With PBE, we obtain for niobium titanium silicide (NbTiSi$_4$) (Amm2) a cell volume per atom of 14.8 Å3/atom.